Calculated properties

crystal, space group, method, volume [Å³/atom]
rhombohedral Ba₄La₃H₁₇, R-3, r²SCAN+rVV10, 15.5